DFT (r2SCAN) gives LaPd2GeSb (P4/nmm) a volume per atom of 21.1 A^3/atom.
r2SCAN+U+rVV10 predicts that ScInVCl<sub>6</sub> (P-31c) has a volume per atom of 27.5 A^3/atom.